Calculated properties

B2GP-PLYP-D3(BJ)//ωB97X-D3(BJ) predicts that the gas-phase dissociation Nb(iPr)Cl4 → NbCl4 + iPr (remark: not checked against measurements) has a BDE(0 K) of 1.57 eV.

ωB97M-V//ωB97X-D3(BJ) predicts that the gas-phase dissociation La(OEt)3 → La(OEt)2 + OEt (remark: not checked against measurements; a structure keeps a stray imaginary mode) has a BDE(0 K) of 4.63 eV.

PBE0-D3(BJ)//ωB97X-D3(BJ) predicts that the gas-phase dissociation SbMe2(NEtMe) → SbMe(NEtMe) + CH3 (remark: not checked against measurements) has a BDE(0 K) of 2.38 eV.

ωB97M-V//ωB97X-D3(BJ) gives the gas-phase dissociation Hf(OMe)4(SMe2) → Hf(OMe)3(SMe2) + OCH3 (remark: not checked against measurements) a BDE(0 K) of 5.13 eV.

r²SCAN-D4//ωB97X-D3(BJ) predicts that the gas-phase dissociation Sb(SMe)3 → Sb(SMe)2 + SMe (remark: not checked against measurements) has a BDE(0 K) of 2.34 eV.

CCSD(T)//ωB97X-D3(BJ) gives the gas-phase dissociation InMe2(tBu) → InMe2 + tBu (remark: not checked against measurements) a BDE(0 K) of 2.30 eV.

PBE0-D3(BJ)//ωB97X-D3(BJ) gives the gas-phase dissociation La(vinyl)3 → La(vinyl)2 + C2H3 (remark: not checked against measurements) a BDE(0 K) of 3.19 eV.

B2GP-PLYP-D3(BJ)//ωB97X-D3(BJ) predicts that Fe(CO)4(PF3) → Fe(CO)4 + PF3 (gas phase) (remark: not checked against measurements; the double hybrid and the other functionals disagree; a ground state's spin is unsure; spin-contaminated) has a BDE(0 K) of 3.42 eV.